Computed values

LDA on r²SCAN+rVV10 geometries predicts that a zero-bias MIM junction of FE Hf0.5Zr0.5O2(001) (Pca2_1) with W(110) on both sides (8 cation planes thick, ordered alloy, bcc W strained to fit the film, abrupt single-domain model, polarization counted from cubic fluorite, with 1/6 O removed for each outermost cation at its top interface, polarized away from the top interface) (remark: not checked against measurements) has a shift in the top-electrode electron injection barrier, referenced to the stoichiometric interface of -0.06 eV.
PBEsol on r²SCAN+rVV10 geometries gives a shorted metal-ferroelectric-metal structure of Pca2_1 Hf0.5Zr0.5O2(001) with Ti-terminated TiN(111) as top and bottom electrodes (8 cation planes thick, ordered alloy, rock-salt TiN strained to fit the film, abrupt single-domain model, polarization counted from cubic fluorite, with 1/6 O removed for each outermost cation at its top interface, polarized toward the top interface) (remark: not checked against measurements; a band edge is near the Fermi level in r2SCAN+rVV10, so carriers may spill into the film; the reference film became distorted at an interface) a shift in the top-electrode electron injection barrier, referenced to the stoichiometric interface of -0.17 eV.
TASK on r²SCAN+rVV10 geometries gives a zero-bias MIM junction of FE Hf0.5Zr0.5O2(111) (Pca2_1) with Ru(0001) on both sides (6 cation planes thick, ordered alloy, hcp Ru strained to fit the film, abrupt single-domain model, polarization counted from cubic fluorite, with 1/2 O removed for each outermost cation at its top interface, polarized away from the top interface) (remark: not checked against measurements) a shift in the top-electrode electron injection barrier, referenced to the stoichiometric interface of -0.24 eV.
PBEsol on r²SCAN+rVV10 geometries gives a zero-bias MIM junction of FE Hf0.5Zr0.5O2(001) (Pca2_1) with Mo(110) on both sides (8 cation planes thick, ordered alloy, bcc Mo strained to fit the film, abrupt single-domain model, polarization counted from cubic fluorite, with 1/2 O removed and 1/2 N added for each outermost cation at its top interface, polarized away from the top interface) (remark: not checked against measurements) a shift in the top-electrode electron injection barrier, referenced to the stoichiometric interface of -0.10 eV.
PBEsol on r²SCAN+rVV10 geometries gives a short-circuited Al(111)/wurtzite Al0.67Sc0.33N(0001)/Al(111) capacitor (8 cation planes thick, ordered alloy with zigzag chains of the rarer cation, fcc Al strained to fit the film, abrupt single-domain model, with 1/3 N added for each outermost cation at its top interface, polarized away from the top interface) (remark: not checked against measurements; an electrode reconstructed; an electrode reconstructed in the reference capacitor) a shift in the top-electrode electron injection barrier, referenced to the stoichiometric interface of -0.13 eV.
PBEsol on r²SCAN+rVV10 geometries predicts that a shorted capacitor of wurtzite Al0.67Sc0.33N (0001) between Pt(111) electrodes (8 cation planes thick, ordered alloy with zigzag chains of the rarer cation, fcc Pt strained to fit the film, single domain, with 1 N added for each outermost cation at its top interface, polarized away from the top interface) (remark: not checked against measurements; an interface reacted) has a shift in the top-electrode electron injection barrier, referenced to the stoichiometric interface of 0.33 eV.
RPBE on r²SCAN+rVV10 geometries gives a short-circuited SrRuO3/BaTiO3/SrRuO3 (001) capacitor with a tetragonal P4mm film and RuO2-terminated electrodes (17 cation planes thick, ending in BaO, cubic perovskite SrRuO3 strained to fit the film, abrupt single-domain model, with Ca in place of all the outermost cations at its top interface, polarized away from the top interface) (remark: not checked against measurements; sensitive to spin; a band edge is near the Fermi level in r2SCAN+rVV10, so carriers may spill into the film; sensitive to spin in the reference capacitor) a shift in the top-electrode electron injection barrier, referenced to the stoichiometric interface of 0.01 eV.
PBEsol on r²SCAN+rVV10 geometries predicts that a shorted capacitor of tetragonal (P4mm) PbTiO3 (001) between Pt(001) electrodes (17 cation planes thick, ending in TiO2, fcc Pt strained to fit the film, abrupt single-domain model, with Zr in place of all the outermost cations at its top interface, polarized toward the top interface) (remark: not checked against measurements; a band edge is near the Fermi level in r2SCAN+rVV10, so carriers may spill into the film) has a shift in the top-electrode electron injection barrier, referenced to the stoichiometric interface of 1.39 eV.